Calculated properties

Formula	Symmetry	Case	Method	Remark	Result
IrZnAl2	P4/mmm	-	r²SCAN+rVV10	-	theoretical bandgap 0.0 eV
W3TeSe5 (023) surface	Cmc21	-	r²SCAN+rVV10	may be polar	E_surf 1.1 J/m^2
Sc2Ga5RhO12	P-1	-	r2SCAN meta-GGA	-	net magnetization 0.0 μB per atom
tellurium dioxide	P2	-	DFT (PBEsol)	-	net magnetization 0.0 μB per atom
BaZn3(NH2)3F5	P1	-	HSE06 hybrid DFT	-	heat of formation -1.5 eV/atom
MnFeTiSb2(PO4)6	P1	-	r²SCAN+U	-	heat of formation -2.3 eV/atom
bismuth selenobromide	P-3m1	-	rev-vdW-DF2	-	V/N 32 Å^3/atom
Ba2MgH6	P-3m1	-	r²SCAN+rVV10	-	density ρ 3.94 g/cm^3; energy relative to competing phases 19 meV atom⁻¹; cohesive energy (E_coh) 2.83 eV/atom
NiMnF8	Imm2	-	r²SCAN+rVV10	-	magnetic energy difference ΔE = E_other − E_FM (lowest-energy other order) -1 meV per magnetic atom
B2 RuAl	Pm-3m	(210) surface, slab: large	r2SCAN meta-GGA	-	F adsorption energy (r2SCAN) -1.66 eV
tetragonal bismuth oxyiodide	P4/nmm	-	DD-r²SCANH with spin-orbit coupling	-	DD-r2SCANH minimum direct gap minus fundamental gap 0.07 eV
Sc7GaN7	P4/mmm	-	r2SCAN meta-GGA	-	density ρ 4.54 g/cm^3; cohesive energy (E_coh) 6.25 eV/atom; N(E_F) 0.132 per eV per atom
Li3Cr2(AsO4)3	Ia-3d	-	r²SCAN+U	-	V/N 11 Å^3/atom
MgTiGe3O9	R-3	neutral Vac_O	r2SCAN meta-GGA	-	total magnetic moment change ΔM upon vacancy formation 0.00 Bohr magnetons
Ba3AlAs3	Cmce	-	r²SCAN+rVV10	-	shear modulus 20 GPa; modulus of elasticity in tension 52 GPa
tantalum hemicarbide (10-14) surface	P63/mmc	-	r2SCAN meta-GGA	-	E_surf 2.8 J/m^2